Calculations on CrSe2 (space group P-3m1) (+3% biaxial strain in the (0001) plane) with r²SCAN yield a density of states N(E) averaged over approximately EF ± 0.2 eV of 0.512 states/eV per atom, an average vF of 4.701 10⁵ m/s, a spin polarisation of the electronic states near the Fermi level of 46.57 % and a largest on-site spin moment of 2.906 μ_B.
With revPBE, we obtain for a 2D sheet of WV2S6 a density of states N(E) averaged over approximately EF ± 0.2 eV of 0.478 states/eV per atom, a spin polarisation of the electronic states near the Fermi level of 8.45 % and a largest on-site spin moment of 0.489 μ_B.
Calculations on Sn5S2Se2Te (space group No. 166) (on the lattice of Ge5S2Se2Te) with GGA-PBEsol (remark: doubtful) yield a density of states N(E) averaged over approximately EF ± 0.2 eV of 0.118 states/eV per atom.
Calculations on TiTaRuPt (space group No. 47) with DFT-LDA yield a density of states N(E) averaged over approximately EF ± 0.2 eV of 0.985 states/eV per atom and an average vF of 4.358 10⁵ m/s.